| Crystal | Symmetry | Case | Method | Calculated band gap [eV] | measured |
|---|---|---|---|---|---|
| cadmium mercury zinc telluride (CdHg<sub>2</sub>Zn<sub>3</sub>Te<sub>6</sub>) | P3m1, trigonal | - | TASK | 0.93 | - |
| wurtzite SiGe | - | - | WC | 0.35 | Si0.5Ge0.5 (alloy, amorphous): optical gap 1.43 eV (film, hydrogenated a-Si,Ge:H, about 50 at.% Ge, magnetron sputtered, Tauc plot) |
| GaSbTeO6 | P312 | - | MS2 | 1.75 | - |
| ZrTiCo2Cu2In2 | P-4m2 | +0.8% biaxial strain in the (110) plane | HSE12s+SOC | 0.00 | - |
| La<sub>3</sub>RuZn<sub>2</sub> intermetallic | P4/mmm, tetragonal | under biaxial strain of -0.8% in the (001) plane | hybrid DFT (HSE06) | 0.00 | - |
| tin selenide (SnSe<sub>2</sub>) | Fd-3m, cubic | - | WC | 0.36 | SnSe2 (CdI2 type (C6), P-3m1): band gap 1.0 eV (indirect) |
| PbPtO4 | I41md | on the lattice of SnPtO4 | DSH | 3.04 | - |
| Ta<sub>3</sub>In intermetallic | P4/mmm, tetragonal | - | HISS | 0.00 | - |